Calculated properties

GGA-PBEsol run on intermetallic PdNi3 (space group R-3m) finished: volume = 12 Å³/atom
r²SCAN-L run on L12 CrPt3 (space group Pm-3m), tantalum substituting for chromium, 1 in every 8 substituted (remark: doubtful) finished: net spin moment of the cell = 20.63 μB
GGA-PBEsol run on α-SrTa2O6, silver substituting for strontium, 1 in every 4 substituted (remark: doubtful: the moment doesn't fit the electron count, so bands are partly filled on this k-mesh) finished: net spin moment of the cell = 0.833 μB, largest spin moment on one atom = 0.327 μB
HSE06 run on intermetallic ScNiAl (10-10) (space group P-62m), thickness t = 5.9 Å finished: work function = 3.2 eV
HSE06 run on strontium cobalt technetium oxide Sr2CoTcO6 (space group I4/m) (remark: not the ground state) finished: largest spin moment on one atom = 2.724 μB
r²SCAN run on francium tin bromide FrSnBr3 (space group Pm-3m), neutral francium vacancy, 35-atom supercell, elemental reference states finished: formation energy = 3.6 eV
r²SCAN run on gadolinium platinum silicide GdPtSi (space group I41md), (110) slab, thickness t = 5.8 Å finished: magnetic moment = 2.4 μB/atom
HISS run on Ni3GeSe4 (100) (space group I-42m), thickness t = 8.1 Å finished: work function = 5.2 eV